r2SCAN+rVV10 predicts that the reaction O-Ru(EtCp)* + H2 → O-RuH* + EtCpH (co-reactant's ligand exchange; following O-H* + Ru(EtCp)(dmpd) → O-Ru(EtCp)* + Hdmpd; the grafted Ru is bonded to one O and one OH of the surface; dmpd = 2,4-dimethylpentadienyl) on α-cristobalite SiO2(101) with 4.9 single silanols per nm² (1.63 nm² cell) (remark: the reference surface relaxed to a lower form) has a zero-point correction to the adsorption energy before reaction of 0.16 eV and a zero-point correction to the reaction energy (from the separated reactants to the separated products) of 0.13 eV.